First-principles data

rhombohedral F₁₂Li₃Na₃V₂ (R3̄c, rhombohedral) by HSE06 hybrid DFT -> theoretical band gap 3.65 eV
monoclinic Ag₃S₆Sc₂Y (C2/m, monoclinic) by r2SCAN meta-GGA -> electron density of states mass 3.7 m_e, effective density of conduction states at 300 K 1.8e+20 per cm³, distance to the next conduction band 0.03 eV, hole mass 0.95 m_e, hole density of states mass 1.6 m_e, effective density of valence states at 300 K 5.1e+19 per cm³